Simulation summary

r²SCAN+rVV10 predicts that a neutral Si atom on In's site in bare InP(110) surface (1.47 nm² cell) has an average bond length between Si in the outermost atomic layer and its host neighbors of 2.27 angstrom, an average silicon–host bond length (silicon in the second atomic layer) of 2.29 angstrom, an average bond length between Si in the third atomic layer and its host neighbors of 2.30 angstrom, an average Si–host bond length in the fourth layer of 2.30 angstrom and an average Si–host bond length for Si in the sixth atomic layer of 2.33 angstrom.